DFT results

When a Zn atom (bonded to 4 O; 4.00 Å from the defect) at an O vacancy (charge +2; the missing O was bonded to 3 In and 1 Zn; nearest metals Zn at 1.9 Å, In at 2.3 Å, In at 2.6 Å, In at 2.7 Å and In at 3.2 Å) in amorphous ternary oxide containing indium and zinc in a mole ratio of 2 to 1 is calculated with r²SCAN (remark: not checked against measurements; a learned potential made the glass; without the cell's charged background, about 0.2 eV higher per unit of positive charge; with the core hole its sign may differ), the Zn 1s BE shift (initial state only) vs. mean Zn BE of the defect-free film is 0.34 eV and the initial-state Zn 1s core-level shift (CLS) from the same atom's binding energy in the pristine structure is 0.54 eV. When the gas-phase dissociative ionization e⁻ + BH2(PH3) → BH(PH3) + H⁺ + 2 e⁻ is calculated with ωB97M-V//ωB97X-D3(BJ) (remark: not checked against measurements), the thermochemical threshold at 0 K is 17.68 eV. We ran HSE06 on r2SCAN geometries on a Zn atom (bonded to 5 O; 3.86 Å from the defect) at an O vacancy holding one H (charge +1; as H on metal; the missing O was bonded to 2 In and 2 Zn; nearest metals Zn at 1.8 Å, Zn at 1.8 Å, In at 2.6 Å, In at 2.7 Å and Ga at 2.8 Å) in a-InGaZnO4 model prepared by cooling at 270 K/ps (remark: such values missed their lab check; a learned potential made the glass) and found that its C_Q(⁶⁷Zn) is -18.3 MHz. When the N_Si–F_i center in c-silicon (charge 0, atom: Si with 1 N at 1.84 Å and 3 Si at 2.34 to 2.45 Å, 1.8 Å from the defect) is calculated with HSE06 ΔSCF on r2SCAN geometries (remark: such values missed their lab check; one k-point can split like atoms by about 0.3 eV; the frozen core may make Si's shifts 10 to 20% too large), the Si 2p XPS chemical shift relative to the defect-free host is 0.93 eV. When the reaction Ge-O-H* + HfCl4 → Ge-O-HfCl3* + HCl (next cycle's ligand exchange; following O-H* + GeCl4 → O-GeCl3* + HCl and then O-GeCl3* + H2O → O-GeCl2(OH)* + HCl and then O-GeCl2(OH)* + H2O → O-GeCl(OH)2* + HCl and then O-GeCl(OH)2* + H2O → O-Ge(OH)3* + HCl; the grafted Ge is bonded to one O of the surface) on α-cristobalite SiO2(101) with 4.9 Q3 silanols (single Si-OH) per nm² (1.63 nm² supercell) is calculated with r2SCAN+rVV10 (remark: this method missed its lab check on barriers), the surface reaction barrier from the adsorbed reactant, E_act is 0.92 eV, the ETS − E(separated reactants) is -0.57 eV, the reverse barrier height with respect to the products in their adsorbed state is 0.23 eV and the ΔE‡_overall, largest rise from any state to a subsequent one, desorption step included is 1.21 eV. When the reaction HCOOH* → CHOH* + O* on Ni(111) is calculated with optB88-vdW//rev-vdW-DF2 (remark: not checked against measurements), the ΔE of reaction with adsorbates at infinite separation is 0.16 eV. When the SiBr + Cl⁻ channel of DEA to gaseous SiClBr is calculated with r2SCAN-D4//ωB97X-D3(BJ) (remark: not checked against measurements), the thermochemical threshold at 0 K is 0.81 eV. When the gas-phase dissociation n-Si4H10 → SiH3SiHSiH2SiH3 + H (parent molecule: tetrasilane) is calculated with PBE0-D3(BJ)//ωB97X-D3(BJ) (remark: not checked against measurements), the BDE at 0 K is 3.46 eV. When H_i in a-In-Ga-Zn-O (In:Ga:Zn = 4:1:1) is calculated with r²SCAN (remark: a learned potential made the glass; not checked against measurements; in r2SCAN it would probably ionise first at some sites), the spread (1σ) over sites in the smallest single-hop diffusion barrier of H among the cations, charge state -1 is 0.36 eV. We ran LDA on monoclinic HfO2 in P21/c symmetry with an Zr fraction of 25% on the cation sites, dopants occupying neighbouring cation planes in turn, the planes normal to c of the polar phase (Hf24Zr8O64 supercell, cell shape and volume relaxed to zero stress) (remark: not checked against measurements) and found that its relative energy with respect to the ferroelectric Pca2_1 phase is -46.7 meV per formula unit. We ran RPBE//rev-vdW-DF2 on HCHO adsorbed on Co/Si-terminated CoSi(100) (remark: the same calculation in rev-vdW-DF2 missed its lab check) and found that its energy of adsorption (negative = exothermic) is -0.81 eV and its reaction energy to form it from the gases CH4, H2O and H2 is 1.56 eV. We ran RPBE//rev-vdW-DF2 on H* on Ru(0001) with 12.6 pre-adsorbed O* per nm² (supercell area of 1.59 nm²) (remark: the same calculation in rev-vdW-DF2 missed its lab check on clean surfaces; the clean surface's cell may differ in width) and found that its shift in adsorption energy vs. the clean surface (positive if weaker) is 0.53 eV. We ran r2SCAN+rVV10 on La-substituted wurtzite Al0.75Sc0.25N (8.33% cation-site substitution) ((0001) film, -2% biaxial strain, one Al32Sc12La4N48 SQS, single-domain) and found that its electronic (clamped-ion) part of the piezoelectric coefficient e33 is -0.68 C/m2, its e33, ionic part is 2.57 C/m2 and its clamped-ion elastic modulus C33 is 387 GPa. We ran rev-vdW-DF2//r2SCAN+rVV10 on the etch step *WF3 + *F → WF4(g) (the W is an adatom, and takes F from the terrace) on W(110) bearing 8.0 terrace F per nm² (1.13 nm² supercell) (remark: not checked against measurements) and found that its surface reaction energy before product desorption is 0.13 eV. When interstitial H in wurtzite AlN [P63mc] (with the pure elements as reservoirs) is calculated with HSE (remark: not checked against measurements), the defect formation energy with EF halfway between the VBM and CBM is 1.76 eV, the thermodynamically stable charge state at EF = E_VBM + Eg/2 is 1 e, the formation energy E_f of the defect with charge +1 for a Fermi level at the top of the valence band is -1.04 eV and the formation energy E_f of the defect with charge -1 for a Fermi level at the top of the valence band is 5.41 eV. We ran r2SCAN+rVV10 on atomic F on the bare rutile SnO2(110) surface (coverage of 0.78 nm⁻²) (remark: the gap nearly closes, so it's sensitive to the cell and method) and found that its Q_Bader(adsorbate), net is -0.72 e, its vacuum level shift upon adsorption is 0.29 eV and its absolute net spin population of the adsorbate from Hirshfeld analysis is 0.01 Bohr magnetons. We ran LC-ωPBE-D3(BJ)/SMD//B3LYP-D4 on Si-O bond breaking by the HF/H3O⁺ pair in the water-solvated Si(CH3)(OH)2-OH cluster model of a low-dielectric-constant organosilicate (1 M pre-complexed etchant, +3 explicit H2O, associative route) (remark: this method missed its lab check; in ωB97M-V/SMD it lies below a neighboring minimum, so is no barrier from that side) and found that its ΔG‡(TS2) with respect to the separated reactants for Si–O bond scission at 25 °C is 27.8 kJ mol⁻¹. When the isolated neutral Cr–Ga diatomic system (lowest-energy electronic solution found, vs. two non-interacting atoms) is calculated with scalar-relativistic CCSD(T) (remark: not checked against measurements), the interaction energy ΔE_int at 1.3 Å is 25.78 eV, the interaction energy ΔE_int at 1.4 Å is 16.76 eV, the interaction energy ΔE_int at 1.5 Å is 10.99 eV, the interaction energy ΔE_int at 1.6 Å is 7.244 eV, the interaction energy ΔE_int at 1.8 Å is 2.720 eV and the interaction energy ΔE_int at 2 Å is 0.576 eV. We ran HSE on a Si dangling bond (backed by three Si, a model of the Pb1 centre) with added SH near the interface of Si4O5N2 on a Si(001) substrate (distance from interface 2 into the Si: 1.1 Å) (remark: one site in one model; one charge is only metastable; a lower structure may be missing; the passivant also bonds to other atoms; this method missed its lab check) and found that its E(+2/+1) − EV, with EV of Si is -0.27 eV. When missing O atom near the interface of amorphous HfO2 with amorphous SiO2 (1.2 Å into the amorphous HfO2 from interface 1, total charge +1, reaction: H in the O vacancy → the vacancy + H on a nearby anion) is calculated with r2SCAN + transition-state theory with a kT/h prefactor (remark: one path at one site in one model; not checked against measurements), the order of magnitude, log10(k/s⁻¹), of the forward rate with zero-point vibrational energy correction at 125 °C is -26.1 and the order of magnitude, log10(k/s⁻¹), of the forward rate with zero-point vibrational energy correction at 400 °C is -9.9. We ran rev-vdW-DF2 on CHCCHCHC adsorbed at the Al-terminated γ-TiAl(110) surface and found that its adsorbate net charge from Bader charge analysis is -4.35 e, its change in work function due to adsorption of one adsorbate per 1.37 nm² is -0.31 eV and its highest harmonic vibrational frequency of the adsorbate is 2980 cm-1. When one H2O molecule in amorphous silicon oxycarbide with 9% C and no H (modelled as Si42C10O64) (at one cell's bottleneck, in a ring of 7 Si, 2 C and 5 O atoms, centred 1.54 Å from the nearest atom of the undisturbed glass, closest contact H to O 1.69 Å, at the transition state) is calculated with r2SCAN+rVV10 (remark: the glass is a bond-switching model; for the intact gas, which may also react with the glass), the maximum guest harmonic frequency in the frozen-host approximation is 3620 cm-1, the 2nd highest harmonic frequency of the guest (host atoms fixed) is 3540 cm-1, the harmonic vibrational frequency of the guest's 3rd highest mode with the glass atoms frozen is 1610 cm-1, the 4th highest harmonic frequency of the guest (host atoms fixed) is 750 cm-1, the 5th highest harmonic frequency of the guest (host atoms fixed) is 600 cm-1 and the 6th highest harmonic frequency of the guest (host atoms fixed) is 490 cm-1. When an ordered monolayer of the carboxylic acid C7H6O2 (R-COOH → RCOO* + H*, R = phenyl, H* on a surface anion) on bare (001)-oriented monoclinic HfO2 surface is calculated with rev-vdW-DF2 (remark: this kind of calculation missed its lab check; at one density or more, includes a rearrangement of the surface), the coverage Γ with the lowest energy per adsorbed molecule (2.53 or 3.79) is 2.53 molecules/nm². We ran GGA-PBEsol on substitutional Co on the Ir site at the 1/2⟨110⟩ 60° dislocation in iridium (Ir) [Fm-3m] (1/2⟨110⟩(111) slip system, dislocation line along ⟨110⟩, one defect every 8.1 Å along the dislocation) and found that its dNN(Co) in the bulk is 2.68 Å, its Löwdin charge of Co in the bulk is 0.37 e and its Hirshfeld magnetic moment of Co in the bulk is 1.01 Bohr magnetons. We ran ωB97M-V/SMD//B3LYP-D4 with 12 explicit outer waters on aqueous [NiCl(OH)(H2O)4] (octahedral, triplet) and found that its total intrinsic atomic orbital (IAO) charge on the outer waters is 0.02 e. We ran HSE on Nb on In's site in zinc-blende InP [F-43m] (neutral, 2 unpaired electrons) (remark: from a small supercell, whose images affect the defect strongly) and found that its Nb self-force constant (same in all directions) is 13.3 eV/Å². We ran r2SCAN-D4//ωB97X-D3(BJ) on the gas-phase ion-pair formation e⁻ + SnMe2(iPr) → SnMe2⁻ + iPr⁺ + e⁻ (remark: not checked against measurements) and found that its thermochemical threshold at 0 K is 7.79 eV. We ran HSE06 on r2SCAN geometries on an O atom (bonded to 1 Ga and 2 Zn; 3.53 Å from the defect) at an O vacancy (charge 0; the missing O was bonded to 2 Ga and 2 Zn; nearest metals Ga at 1.6 Å, Ga at 1.7 Å, Zn at 2.6 Å, Zn at 2.8 Å and Zn at 3.3 Å) in amorphous ternary oxide containing gallium and zinc in a mole ratio of 1 to 2 (remark: such values missed their lab check; a learned potential made the glass; includes a lasting rearrangement of the glass) and found that its ¹⁷O quadrupolar coupling constant C_Q is 4.10 MHz. We ran r²SCAN on a Zn atom (bonded to 4 O; 2.54 Å from the defect) at interstitial H (charge -1; as a hydroxyl; nearest metals Zn at 2.3 Å, Zn at 2.4 Å, Zn at 2.4 Å, Zn at 2.5 Å and In at 2.8 Å) in amorphous ternary oxide containing indium and zinc in a mole ratio of 1 to 5 (remark: such values missed their lab check; a learned potential made the glass; it may ionize in a larger cell; metals trap two of the electrons, and in HSE06 such forms are almost never as stable as charge +1; the sign means little, as η is near 1) and found that its C_Q(⁶⁷Zn) is -17.8 MHz and its quadrupole asymmetry parameter η is 0.97. When an isolated pair of neutral Co and La atoms (lowest electronic state found, relative to the separate atoms) is calculated with scalar-relativistic LDA (remark: not checked against measurements), the interaction energy ΔE_int at 0.3 Å is 9180.0 eV, the interaction energy ΔE_int at 0.35 Å is 6147.4 eV, the interaction energy ΔE_int at 0.4 Å is 4298.6 eV, the interaction energy ΔE_int at 0.45 Å is 3024.9 eV, the interaction energy ΔE_int at 0.5 Å is 2149.6 eV and the interaction energy ΔE_int at 0.6 Å is 1162.5 eV. When gaseous GeH3(NiPr2) (name: (diisopropylamino)germane) is calculated with binary-encounter-Bethe (BEB) theory on Hartree-Fock orbitals with an ωB97M-V threshold (remark: not checked against measurements), the total electron ionization cross section at 50 eV is 21.1 Å², the total electron ionization cross section at 70 eV is 22.4 Å², the total electron ionization cross section at 100 eV is 21.7 Å², the total electron ionization cross section at 200 eV is 17.1 Å², the total electron ionization cross section at 500 eV is 9.90 Å² and the total electron ionization cross section at 1000 eV is 5.98 Å². We ran r²SCAN on Li_Ru in a-Ru50Ta50 (site-averaged) (remark: not checked against measurements; a learned potential made the glass; only 1 site gave a value; sites were chosen for an easy hop of the host's atom) and found that its vacancy binding energy, Eb, with a neighbouring Ru vacancy (positive if attractive) is -0.16 eV and its migration barrier into a neighboring Ru vacancy is 0.43 eV.